DFT results

formula; space group; case; method; result
Ta3Nb2Fe; Cmmm; neutral Ta-on-Nb antisite, 24-atom cell; HSE06 hybrid DFT; "density of states within about 0.4 eV of the Fermi level 0.908 states/eV per atom; spin polarisation near the Fermi level 4.51 %; largest spin moment on one atom 2.872 μB"
HfZrFe₄; F4̄3m, cubic; -; r2SCAN-L; "density of states within about 0.4 eV of the Fermi level 0.676 states/eV per atom; spin polarisation near the Fermi level -8.64 %; largest spin moment on one atom 2.123 μB"
Cu₂Al₃; P3̄m1, trigonal; Ge-on-Al substitution (6-fold site), 1 out of 18; HSE06 hybrid DFT; density of states within about 0.4 eV of the Fermi level 0.228 states/eV per atom
RbCuFCl₂; I4/mcm, tetragonal; Br-on-F substitution, 1 out of 6; GGA-PBEsol; density of states within about 0.4 eV of the Fermi level 0.209 states/eV per atom